Computed values

ordered W0.5Mo0.5 (space group No. 65), -0.8% uniaxial strain along [001]
functional: AM05
volume: 15.5 Å³/atom

Co6PtMn (space group No. 123)
functional: DFT (PBEsol)
volume: 11.0 Å³/atom

ZrTi2GeO8 (space group P2)
functional: DFT-LDA
volume: 11.6 Å³/atom

ordered CdS0.5Se0.5 (space group No. 115)
functional: Stillinger-Weber (force field)
volume: 26.2 Å³/atom

Pb3GeSn2 (space group No. 156)
functional: PET-OMat-S (machine-learned potential)
volume: 37.8 Å³/atom

GeSnSSe (space group No. 160), at 8 GPa
functional: PET-MAD-S 1.6 (machine-learned potential)
volume: 20.9 Å³/atom

Ruddlesden-Popper Sr2ZrO4 (space group No. 139), at 4 GPa
functional: MACE-MPA-0 (machine-learned potential)
volume: 15.5 Å³/atom

GeSi2N4 (space group No. 9), +1% biaxial strain in the (010) plane
functional: DFT (PBE)
volume: 10.6 Å³/atom